Relaxed structures from a DFT study of the etch step (*Ge)2(*SiCl)GeCl + Cl(g) → (*Ge)(*SiCl)GeCl2 + *Ge• (Cl• breaking the Ge-Ge back bond) on Si0.5Ge0.5(100)-(2×1), with one Cl on each dimer atom

They can include metastable forms, forms that only their symmetry keeps from distorting, and reference structures, such as a clean host or a free molecule. Many lattices were held, and may come from another functional. Learned potentials proposed many of the starting structures, and made any amorphous part.

A slab (9 Cl, 28 Ge, 16 H and 28 Si atoms, net moment 1 μB), relaxed in r2SCAN+rVV10 with the first 32 atoms held:
81
Lattice="11.0667 0 0 0 11.0667 0 0 0 25" pbc="T T F"
H 3.596 0.844 6.008
H 9.13 0.837 6.005
H 4.705 1.918 6.013
H 10.255 1.961 6.027
H 0.814 3.578 6.035
H 6.37 3.603 6.013
H 1.926 4.693 6.019
H 7.489 4.716 6.039
H 9.122 6.337 6.039
H 3.593 6.367 6
H 4.722 7.495 6.027
H 10.248 7.492 6.04
H 0.82 9.111 6.042
H 6.348 9.117 6.04
H 1.931 10.231 6.012
H 7.464 10.232 6.009
Ge 2.767 0 6.954
Ge 8.3 0 6.954
Si 0 2.767 6.954
Ge 5.533 2.767 6.954
Ge 2.767 5.533 6.954
Si 8.3 5.533 6.954
Si 0 8.3 6.954
Si 5.533 8.3 6.954
Si 1.383 1.383 8.337
Ge 6.917 1.383 8.337
Si 4.15 4.15 8.337
Ge 9.683 4.15 8.337
Si 1.383 6.917 8.337
Si 6.917 6.917 8.337
Ge 4.15 9.683 8.337
Ge 9.683 9.683 8.337
Si 2.726 2.805 9.67
Si 0.046 5.517 9.7
Ge 5.534 5.53 9.73
Ge 2.748 8.286 9.741
Si 8.256 8.304 9.684
Si 5.55 11.046 9.709
Ge 11.062 0.046 9.764
Ge 8.332 2.742 9.779
Ge 4.126 1.371 11.003
Ge 9.664 6.911 10.996
Si 1.353 4.112 11.116
Si 6.958 4.162 11.08
Si 1.39 9.705 11.074
Si 9.697 1.398 11.228
Ge 4.171 6.935 11.214
Ge 6.911 9.681 11.164
Ge 5.548 2.775 12.382
Si 8.286 5.553 12.387
Ge 11.022 8.356 12.396
Si 2.76 11.055 12.387
Si 0.014 2.756 12.57
Ge 2.728 5.484 12.555
Si 5.549 8.33 12.637
Ge 8.324 0.007 12.653
Si 1.41 1.288 13.827
Si 6.978 6.873 13.849
Ge 4.217 4.101 13.923
Ge 9.644 4.225 13.869
Ge 1.294 6.951 13.879
Si 4.105 9.777 13.851
Si 9.758 9.649 13.999
Ge 7.052 1.199 14.463
Ge 3.215 2.226 15.106
Si 5.987 5.162 15.114
Si 10.584 6.009 15.139
Ge 8.838 7.734 15.133
Ge 2.267 8.832 15.072
Si 0.535 10.582 15.122
Si 4.889 0.45 15.226
Ge 7.732 3.451 15.21
Cl 8.224 0.128 16.071
Cl 0.067 5.516 17.039
Cl 5.411 5.706 16.994
Cl 0.312 0.001 17.094
Cl 2.671 2.827 17.114
Cl 2.738 8.251 17.105
Cl 8.31 8.018 17.215
Cl 5.016 10.978 17.192
Cl 8.256 3.337 17.304

A slab (9 Cl, 28 Ge, 16 H and 28 Si atoms, net moment 1 μB), relaxed in r2SCAN+rVV10 with the first 32 atoms held:
81
Lattice="11.0667 0 0 0 11.0667 0 0 0 25" pbc="T T F"
H 3.596 0.844 6.008
H 9.13 0.837 6.005
H 4.705 1.918 6.013
H 10.255 1.961 6.027
H 0.814 3.578 6.035
H 6.37 3.603 6.013
H 1.926 4.693 6.019
H 7.489 4.716 6.039
H 9.122 6.337 6.039
H 3.593 6.367 6
H 4.722 7.495 6.027
H 10.248 7.492 6.04
H 0.82 9.111 6.042
H 6.348 9.117 6.04
H 1.931 10.231 6.012
H 7.464 10.232 6.009
Ge 2.767 0 6.954
Ge 8.3 0 6.954
Si 0 2.767 6.954
Ge 5.533 2.767 6.954
Ge 2.767 5.533 6.954
Si 8.3 5.533 6.954
Si 0 8.3 6.954
Si 5.533 8.3 6.954
Si 1.383 1.383 8.337
Ge 6.917 1.383 8.337
Si 4.15 4.15 8.337
Ge 9.683 4.15 8.337
Si 1.383 6.917 8.337
Si 6.917 6.917 8.337
Ge 4.15 9.683 8.337
Ge 9.683 9.683 8.337
Si 2.712 2.81 9.669
Si 0.043 5.515 9.703
Ge 5.551 5.527 9.721
Ge 2.761 8.279 9.741
Si 8.261 8.287 9.683
Si 5.548 11.045 9.716
Ge 11.065 0.057 9.756
Ge 8.333 2.746 9.792
Ge 4.115 1.39 10.982
Ge 9.658 6.891 11.013
Si 1.41 9.724 11.045
Si 1.341 4.122 11.13
Si 6.956 4.177 11.086
Si 9.711 1.4 11.236
Ge 4.183 6.916 11.214
Ge 6.908 9.652 11.157
Ge 11.06 8.356 12.344
Ge 5.556 2.777 12.37
Si 8.286 5.537 12.44
Si 2.774 11.065 12.374
Si 0.012 2.765 12.609
Ge 2.727 5.488 12.571
Ge 8.338 11.047 12.625
Si 5.557 8.299 12.654
Si 1.432 1.293 13.831
Si 4.115 9.777 13.833
Ge 6.836 1.407 13.913
Ge 4.194 4.069 13.908
Si 6.988 6.85 13.916
Ge 1.319 7 13.859
Si 9.78 9.624 13.906
Ge 9.659 4.25 13.96
Si 5.018 0.439 15.131
Ge 3.271 2.163 15.121
Ge 2.258 8.894 15.083
Si 0.489 10.607 15.079
Si 5.879 5.166 15.169
Si 10.66 6.072 15.18
Ge 8.86 7.79 15.162
Ge 7.878 3.768 15.645
Cl 8.096 1.886 16.737
Cl 0.517 5.569 16.935
Cl 5.054 5.908 16.885
Cl 0.08 0.046 17.017
Cl 5.377 10.907 17.048
Cl 8.288 8.568 17.103
Cl 2.769 2.654 17.17
Cl 2.684 8.497 17.168
Cl 8.382 5.088 17.345

A slab (9 Cl, 28 Ge, 16 H and 28 Si atoms, net moment 1 μB), relaxed in r2SCAN+rVV10 with the first 32 atoms held:
81
Lattice="11.0667 0 0 0 11.0667 0 0 0 25" pbc="T T F"
H 3.596 0.844 6.008
H 9.13 0.837 6.006
H 4.704 1.918 6.013
H 10.255 1.961 6.027
H 0.814 3.578 6.035
H 6.37 3.603 6.013
H 1.926 4.693 6.019
H 7.489 4.716 6.039
H 9.122 6.337 6.039
H 3.593 6.368 6
H 4.722 7.494 6.027
H 10.248 7.492 6.04
H 0.82 9.111 6.042
H 6.348 9.117 6.04
H 1.931 10.231 6.012
H 7.464 10.232 6.009
Ge 2.767 0 6.954
Ge 8.3 0 6.954
Si 0 2.767 6.954
Ge 5.533 2.767 6.954
Ge 2.767 5.533 6.954
Si 8.3 5.533 6.954
Si 0 8.3 6.954
Si 5.533 8.3 6.954
Si 1.383 1.383 8.337
Ge 6.917 1.383 8.337
Si 4.15 4.15 8.337
Ge 9.683 4.15 8.337
Si 1.383 6.917 8.337
Si 6.917 6.917 8.337
Ge 4.15 9.683 8.337
Ge 9.683 9.683 8.337
Si 2.736 2.798 9.665
Si 0.054 5.51 9.698
Ge 5.544 5.52 9.72
Ge 2.755 8.274 9.74
Si 8.251 8.309 9.688
Si 5.543 11.055 9.719
Ge 11.057 0.048 9.756
Ge 8.328 2.743 9.79
Ge 4.118 1.386 11.015
Ge 9.656 6.891 10.982
Si 1.388 9.701 11.046
Si 1.383 4.12 11.11
Si 6.928 4.149 11.086
Si 9.716 1.407 11.233
Ge 4.174 6.907 11.211
Ge 6.905 9.687 11.177
Ge 5.535 2.775 12.433
Si 8.277 5.523 12.382
Ge 11.04 8.325 12.355
Si 2.744 11.044 12.367
Si 0.058 2.765 12.557
Ge 2.741 5.47 12.6
Si 5.54 8.303 12.628
Ge 8.338 0.022 12.667
Si 1.433 1.286 13.829
Ge 9.685 4.229 13.824
Si 6.996 6.859 13.836
Si 4.067 9.738 13.811
Ge 1.284 6.949 13.887
Si 9.773 9.625 13.911
Ge 6.803 1.418 14.02
Ge 4.202 4.084 14.008
Si 4.976 0.347 15.149
Si 10.56 6.02 15.148
Ge 8.836 7.766 15.106
Ge 2.22 8.862 15.086
Si 0.476 10.599 15.082
Ge 3.245 2.135 15.181
Si 5.961 5.247 15.181
Ge 7.243 3.19 15.709
Cl 9.151 2.954 16.731
Cl 5.29 6.131 16.896
Cl 5.508 10.521 16.912
Cl 11.061 11.029 17.022
Cl 2.446 2.649 17.128
Cl 0.082 5.666 17.069
Cl 8.338 8.235 17.163
Cl 2.621 8.435 17.171
Cl 5.918 2.721 17.396

A slab (9 Cl, 28 Ge, 16 H and 28 Si atoms, net moment 1 μB), relaxed in r2SCAN+rVV10 with the first 32 atoms held:
81
Lattice="11.0667 0 0 0 11.0667 0 0 0 25" pbc="T T F"
H 3.596 0.844 6.008
H 9.13 0.837 6.005
H 4.705 1.918 6.013
H 10.255 1.961 6.027
H 0.814 3.578 6.035
H 6.37 3.603 6.013
H 1.926 4.693 6.019
H 7.489 4.716 6.039
H 9.122 6.337 6.039
H 3.593 6.367 6
H 4.722 7.495 6.027
H 10.248 7.492 6.04
H 0.82 9.111 6.042
H 6.348 9.117 6.04
H 1.931 10.231 6.012
H 7.464 10.232 6.009
Ge 2.767 0 6.954
Ge 8.3 0 6.954
Si 0 2.767 6.954
Ge 5.533 2.767 6.954
Ge 2.767 5.533 6.954
Si 8.3 5.533 6.954
Si 0 8.3 6.954
Si 5.533 8.3 6.954
Si 1.383 1.383 8.337
Ge 6.917 1.383 8.337
Si 4.15 4.15 8.337
Ge 9.683 4.15 8.337
Si 1.383 6.917 8.337
Si 6.917 6.917 8.337
Ge 4.15 9.683 8.337
Ge 9.683 9.683 8.337
Si 2.713 2.809 9.669
Si 0.043 5.514 9.703
Ge 5.552 5.526 9.72
Ge 2.762 8.278 9.742
Si 8.262 8.286 9.684
Si 5.549 11.043 9.716
Ge 0 0.056 9.756
Ge 8.335 2.744 9.793
Ge 4.114 1.386 10.981
Ge 9.658 6.888 11.013
Si 1.409 9.721 11.046
Si 1.341 4.119 11.129
Si 6.956 4.175 11.085
Si 9.711 1.396 11.238
Ge 4.183 6.913 11.215
Ge 6.909 9.649 11.159
Ge 11.059 8.352 12.345
Ge 5.555 2.773 12.367
Si 8.287 5.534 12.44
Si 2.774 11.062 12.375
Si 0.012 2.762 12.609
Ge 2.727 5.485 12.571
Ge 8.339 11.044 12.629
Si 5.558 8.296 12.655
Si 1.432 1.289 13.832
Si 4.117 9.774 13.834
Ge 6.836 1.407 13.914
Ge 4.194 4.065 13.906
Si 6.988 6.845 13.918
Ge 1.318 6.996 13.86
Si 9.78 9.62 13.911
Ge 9.658 4.244 13.96
Si 5.019 0.438 15.132
Ge 3.271 2.16 15.119
Ge 2.259 8.89 15.082
Si 0.491 10.602 15.081
Si 5.879 5.157 15.169
Si 10.659 6.065 15.181
Ge 8.86 7.784 15.164
Ge 7.877 3.749 15.637
Cl 8.118 1.866 16.727
Cl 0.515 5.563 16.936
Cl 5.053 5.894 16.885
Cl 0.092 0.034 17.023
Cl 8.283 8.561 17.104
Cl 5.373 10.907 17.051
Cl 2.768 2.653 17.167
Cl 2.685 8.485 17.165
Cl 8.381 5.07 17.338
